{"formula": "polar orthorhombic (Pca21) Hf0.5Zr0.5O2 with Sc on 6.25% of the cation sites and W on 3.12% of the cation sites", "case": "stress-free, one quasi-random Zr15Hf14Sc2WO64 cell", "xc": "r2SCAN+rVV10", "effective coordination number of tungsten": 6.2, "d_mean(W), bond length [angstrom]": 1.966, "effective coordination number of oxygen": 3.4, "d_mean(O), bond length [angstrom]": 2.126}